## antifluorite Li2S [Fm-3m]
derived from diffusion Monte Carlo on cohesion (with LDA's fixed nodes) and from the RPA on formation and cohesion (on r²SCAN's orbitals) results
RPA underestimation of the cohesive energy: 0.18 eV/atom

## Be₂Si₃O₈ [P4̄]
a learned potential, on a structure that the potential relaxed and DFT didn't results
mean atomic volume of the structure optimised with a machine-learned potential and not with DFT: 9.77 Å3/atom
formation energy from a machine-learning potential on its own relaxed structure without DFT relaxation: -3.038 eV/atom
energy relative to competing phases from a machine-learning potential, on a geometry optimized with the potential but not with DFT: 147 meV/atom

## CuAlSeS [Pna2₁], (110) surface
DFT (r2SCAN) results
surface energy σ: 0.50 J m⁻²

## SrBe₃O₄ [P6̄2c]
r²SCANh results
net spin moment: 0.00 μ_B/atom

## MnRhSi [Pnma], (112) surface
DFT (r2SCAN) results
surface energy σ: 1.76 J m⁻²

## SnS₃ [P2/c]
a learned potential, on a structure that the potential relaxed and DFT didn't results
mean atomic volume of the structure optimised with a machine-learned potential and not with DFT: 22.60 Å3/atom
formation energy from a machine-learning potential on its own relaxed structure without DFT relaxation: -0.330 eV/atom
energy relative to competing phases from a machine-learning potential, on a geometry optimized with the potential but not with DFT: 60 meV/atom

## Ca₂ZrO₃ [P1]
DFT (r2SCAN) results
formation energy from the elements: -3.04 eV/atom

## Nb3V3S8 [Pmm2]
r²SCAN+rVV10 results
V/N: 16.7 Å3/atom